{"compound": "Sc4InAl2N7", "space_group": "R-3m", "system": "Zn substitutional on Al, 25% Zn substitution", "method": "HSE06 hybrid DFT", "remark": "doubtful: the moment doesn't fit the electron count, so bands are partly filled on this k-mesh", "computed largest spacing between adjacent energy levels near the Fermi level [eV]": 0.831, "computed energy gap between occupied and unoccupied states [eV]": 0.000, "total spin moment ms of the cell [μ_B]": 0.625, "maximum site-projected spin moment [μ_B]": 0.545}